Calculated properties

ordered SnS0.75SeTe0.25 (space group P3m1) | r2SCAN+rVV10 | density of states within about 0.4 eV of the Fermi level: 0.114 states/eV per atom